First-principles data

compound  symmetry  method  remark  energy of mixing from Li2BiNbO6 and Li2BiSbO6 in the Amm2 structure [meV/atom]
Li$_{4}$Bi$_{2}$NbSbO$_{12}$  Imm2  r2SCANh  doubtful: it includes the strain energy of another functional's geometry  0.929